| crystal | symmetry | system | theory | remark | result |
|---|---|---|---|---|---|
| Hf₂ZrNiPd₃As₄ | Pm | positive charge carriers (holes) | HSE06 + SOC | - | Seebeck coefficient α for a doping density of 1e+18/cm³ at 900 K 5 μV/K; Seebeck coefficient α for a doping density of 1e+19/cm³ at 900 K 6 μV/K; Seebeck coefficient α for a doping density of 1e+20/cm³ at 900 K 13 μV/K; Seebeck coefficient α for a doping density of 1e+21/cm³ at 900 K 41 μV/K |
| BaCaLaSbO₆ | P-1 | - | r²SCAN | without LO-TO splitting | highest Γ-point phonon frequency 704 cm-1 |